DFT results

When the Ca3PdIn3Sn2(10-10) surface in P-62m, no. 189 (6.5 Å slab) is calculated with DFT-r2SCAN, the surface energy σ is 0.8 J/m².